Simulation summary

crystal  system  theory  remark  result
(110) face of In₀.₅Ga₀.₅As with no preadsorbed species  etch step *Ga + *AsH2 + HF(g) → *Ga-F + AsH3(g) (HF turning AsH2 into AsH3, with its F going to Ga; once the site has reacted with 2 HF), simulation box with 1.46 nm² in-plane area  rev-vdW-DF2//r2SCAN+rVV10  not checked against measurements; the alloy is an ordered stand-in  energy of adsorption before reaction (negative = favourable) -0.50 eV; ΔE_rxn with reactants and products at infinite separation 0.57 eV; ΔE (separated reactants → adsorbed products) -0.10 eV
(101) face of α-cristobalite (SiO₂) bearing 4.9 single silanols (≡Si–OH) per square nanometre  reaction O-P(NMe2)2* + H2O → O-P(NMe2)(OH)* + HNMe2 (co-reactant's ligand exchange; following O-H* + P(NMe2)3 → O-P(NMe2)2* + HNMe2; the grafted P is bonded to one O of the surface), simulation box cross-sectional area: 1.63 nm2  RPBE//r2SCAN+rVV10  not checked against measurements  pre-reaction adsorption energy (negative = energetically favorable) -0.40 eV; reaction energy with reactants and products at infinite separation -0.48 eV; energy of the adsorbed products relative to the separated reactants, prior to desorption -0.90 eV; gaseous product desorption energy 0.42 eV